{"compound": "Cd4Se3Te", "space_group": "P3m1", "system": "+3% uniaxial strain along [0001]", "method": "HSE06 hybrid DFT", "computed band-gap energy [eV]": 0.80}
{"compound": "InGa4AlN6", "space_group": "P3m1", "method": "PBE0@PBE", "computed min. direct gap [eV]": 2.697}
{"compound": "cubic Sr2ZnMoO6", "system": "at 7.5 gigapascals", "method": "HSE06@PBE", "computed min. direct gap [eV]": 4.185}
{"compound": "Mn3PtCu2Al6", "space_group": "P2/m, No. 10", "system": "at 4.5 gigapascals", "method": "revTPSS", "computed band-gap energy [eV]": 0.00}